With r2SCAN meta-GGA, we obtain for H interstitial in 3:1:2 (In:Hf:Zn) amorphous In-Hf-Zn oxide (-1 charge state, H coordinated to one Zn (1.77 Å) and two In (1.99, 2.10 Å), nearest O 2.50 Å from H) (remark: a learned potential made the glass; this method's wavenumbers just missed their lab check) a highest harmonic wavenumber of H of 1346 cm-1 and a Bader charge of H of -0.50 e. Calculations on an O vacancy occupied by a single H atom in amorphous In-Sn-Zn-O (In:Sn:Zn = 4:1:1) (+1 charge state, H–In and H–Sn bond lengths 1.91 and 1.96 Å, shortest H···O distance 2.28 Å) with r2SCAN meta-GGA (remark: a learned potential made the glass; this method's wavenumbers just missed their lab check) yield a highest harmonic wavenumber of H of 1400 cm-1 and a Bader charge of H of -0.46 e. Calculations on one H sitting in an O vacancy of amorphous In-Al oxide having In:Al = 2:1 (charge state +1, H bonded to two In atoms (1.79 and 2.01 Å), closest O 2.60 Å away from H) with r2SCAN meta-GGA (remark: a learned potential made the glass; this method's wavenumbers just missed their lab check) yield a highest harmonic wavenumber of H of 1651 cm-1 and a Bader charge of H of -0.43 e. Calculations on an O vacancy holding one H in amorphous SnO2 (charge +1, with H bonded to Sn at 1.87 Å, Sn at 1.89 Å, and 2.41 Å from the nearest O) with r2SCAN meta-GGA (remark: a learned potential made the glass; this method's wavenumbers just missed their lab check) yield a highest harmonic wavenumber of H of 1686 cm-1 and a Bader charge of H of -0.46 e.